First-principles data

Q: What does r²SCAN+rVV10 give for BaAgTaSe₄ [P2₁/m, monoclinic]?
A: The mean atomic volume is 29 Å³ per atom.

Task: estimate the r2SCAN result for CoPt₄Cu₂ [Cmmm, orthorhombic].
Answer: mean atomic volume 14 Å³ per atom